DFT results

According to r²SCAN+SOC, BeKPO₄ (Pna2₁) has a spin-orbit-induced spin splitting in the valence band of 0.00 meV and a CB spin splitting of 0.00 meV.
At the r2SCAN level, SnSc₅ (Cmmm) shows a volume scaling exponent of the magnetic moment of 0.65 and a bulk modulus of 64.6 GPa.
According to r2SCAN, Be₂AgCsF₆ (C2/c) has a valence-band hole effective mass at an angle of 6° to c of 17 m_e and a hole effective mass along b of 48 m_e.
At the r2SCAN level, ZnPd₂Mg₄ (P4/mmm) shows a hyperbolic window width of 0.00 eV and a mean imaginary part of the interband dielectric function from 800 to 2500 nm of 36.
According to HSE06, Ba6Bi2SbAs (P21/c) has a calculated electronic band gap of 1.1 eV.
According to r2SCAN, ZnPt₆V (P4/mmm) has an average spin moment per V atom including induced moments of 0.87 μB.
At the r²SCAN+rVV10 level, InSr₂O₃Br (P4/nmm) shows a basal-plane hole effective mass of 0.58 m_e.
According to r²SCAN+rVV10, In₃FrBr₈ (P3̄m1) has an in-plane electron effective mass m*ab of 0.32 m_e and an electron effective mass me* along the c direction of 1.5 m_e.
According to r²SCAN+rVV10, C₁₂H₂₀Ca₂CuN₆O₂₂ (P1̄) has an effective density of states at the valence band edge at room temperature of 8.7e+20 per cm³, a splitting between the top valence band and the next same-spin band of 0.52 eV and a depth of the opposite-spin valence-band top below the VBM of 0.05 eV.
According to r2SCAN, Hf₄AlS₈ (F4̄3m) has a ⟨q_Bader⟩(Al) of 2.32 e, a ⟨q_Bader⟩(Hf) of 2.03 e and a ⟨q_Bader⟩(S) of -1.30 e.
At the r2SCAN level, Sc2Pd2Al (Immm) shows a real permittivity ε′ at 633 nm of -4.8 and an ε″(633 nm) of 12.
At the r²SCAN+U+rVV10 shifted to the HSE06 gap level, KCuVCl6 (C2) shows a refractive index extrapolated to infinite wavelength of 1.81, an electronic dielectric constant of 3.28, an index of refraction at 589 nm of 1.89, an optical birefringence (λ → ∞) of 0.156, a Δn(589 nm) of 0.208 and an E_onset (direct absorption, α = 1/μm) of 2.59 eV.
According to r2SCAN, Pt6CuZn5 (Immm) has an imaginary part of the interband dielectric function at 3 eV of 11 and an imaginary part of the interband dielectric function at 5 eV of 6.2.
At the r2SCAN level, In₂HfSc (P4/mmm) shows an imaginary part of the interband dielectric function at 3 eV of 15 and an imaginary part of the interband dielectric function at 5 eV of 12.
At the r2SCAN level, Ba2RhZrO6 (Fm-3m) shows a Ba-5d N(EF) per eV per Ba atom of 0.059, a Rh-4d N(EF) per eV per Rh atom of 2.12, a Zr-4d N(EF) per eV per Zr atom of 0.033 and an O-2p N(EF) per eV per O atom of 0.28.
According to r2SCAN, K2AgCr2O8·2H2O (P-1) has a distance to the convex hull of 9 meV per atom, a cohesive energy (E_coh) of 4.12 eV atom⁻¹ and a crystal density of 3.09 g/cm³.
At the r2SCAN level, Ru₂HgO₆ (P3̄1m) shows a nearest-neighbour bond length d(Ru–O) of 1.94 Å and a nearest-neighbour bond length d(Hg–O) of 2.36 Å.
At the r2SCAN level, MnTiB₄ (P6/mmm) shows a Ti-3d N(EF) per eV per Ti atom of 0.26, a Mn-3d N(EF) per eV per Mn atom of 0.29 and a B-2p N(EF) per eV per B atom of 0.048.
At the r²SCAN+U level, MnNiAsO₆ (P3̄1c) shows a formation energy of -1.4 eV atom⁻¹.
According to r2SCAN, In₄Sc₄Y₅ (I4/m) has a DOS at the Fermi level of 0.71 per eV per atom.
At the r²SCAN+U level, Ce6WO12 (R-3) shows a Ce 5d orbital occupancy per atom of 1.2, a barycentre of the filled part of the Ce 5d band referenced to the Fermi energy of -4.76 eV, a Ce 4f orbital occupancy per atom of 1.1, a barycentre of the filled part of the Ce 4f band referenced to the Fermi energy of -0.76 eV, a W 5d orbital occupancy per atom of 3.2 and a barycentre of the filled part of the W 5d band referenced to the Fermi energy of -5.67 eV.
According to r2SCAN, Sn₂Pd₈Te (I4/mmm) has a Pd-4d N(EF) per eV per Pd atom of 0.30, a Sn-5s N(EF) per eV per Sn atom of 0.067, a Sn-5p N(EF) per eV per Sn atom of 0.35, a Te-5s N(EF) per eV per Te atom of 0.034 and a Te-5p N(EF) per eV per Te atom of 0.67.
According to r2SCAN, TiNaSe₂ (R3̄m) has a volume-specific absorption cross-section σ_abs/V of a small sphere in H₂O (400–700 nm) of 6.1 μm²/μm³ and a volume-specific absorption cross-section σ_abs/V of a small sphere in H₂O (700–1350 nm) of 8.5 μm²/μm³.
According to r²SCAN+U, V₃KFr₂F₁₂ (R3̄) has a Vzz(Fr) of -8.86 ×10²¹ V/m², an EFG asymmetry parameter η at the Fr site of 0.00, a Vzz(K) of 1.88 ×10²¹ V/m², an EFG asymmetry parameter η at the K site of 0.00, a magnitude of e²qQ/h at the K site of 2.74 MHz and a highest K NQR frequency of 1.37 MHz.
At the r²SCAN+rVV10 level, C₁₃H₁₀BrNO (P1̄) shows an incompressibility of 13 GPa.
According to r2SCAN, TiNi3Al2 (P-3m1) has a mean imaginary part of the interband dielectric function from 800 to 2500 nm of 32.
At the r2SCAN level, Zr₆ON₅ (C2/m) shows a formation energy of -2.1 eV atom⁻¹.
According to r2SCAN, Ir₃CoYb₂ (R3̄m) has a magnitude of the spin contribution to the ytterbium magnetic moment in the presence of SOC of 0.20 μB, a magnitude of the spin contribution to the cobalt magnetic moment in the presence of SOC of 1.63 μB, a magnitude of the spin contribution to the iridium magnetic moment in the presence of SOC of 0.14 μB and a net spin magnetic moment including spin–orbit interaction of 2.19 μB per formula unit.
According to r²SCAN+rVV10 shifted to the HSE06 gap, ScAgCaTe₃ (Cmcm) has a calculated optical absorption onset relative to Eg of 0.22 eV, an E_onset (direct absorption, α = 10/μm) of 2.09 eV, an optical absorption coefficient for vertical transitions at a wavelength of 589 nm of 10 per μm and a maximum theoretical PV efficiency for a 0.5-micrometer-thick absorber (direct absorption only) of 24.5 %.
At the r2SCAN level, AlInAu (P4/nmm) shows a DOS(EF) (with SOC) of 0.28 per eV per atom.
According to r2SCAN, LaAu2Zn5 (Immm) has a La-5d N(EF) per eV per La atom of 0.97, a La-4f N(EF) per eV per La atom of 0.14, an Au-5d N(EF) per eV per Au atom of 0.068 and a Zn-3d N(EF) per eV per Zn atom of 0.007.
According to r2SCAN, NaLiMgCl4 (Imma) has a hole effective mass along [100] of 1.3 m_e, a mh* along c of 10 m_e and a hole effective mass along b of 27 m_e.